compound & space group & functional & distance to the next valence band [eV] \\
\hline
C12H12CoS & C2, no. 5 & r2SCAN+rVV10 & 0.34 \\
Ca1 La1 N1 O1 & R3m, no. 160 & DFT-r2SCAN & 0.00 \\